{"formula": "freestanding (111)-oriented monoclinic HfO2 (P21/c) thin film with a thickness of 5 cation layers", "case": "O-to-N exchange at 3:2, 1× per face per 49 Å² cell", "xc": "r2SCAN+rVV10", "remark": "not checked against measurements", "mean N–cation bond length, N with CN = 4 (cations), inside the film [Å]": 2.12, "mean Bader charge, N with CN = 4 (cations), inside the film [e]": -1.69}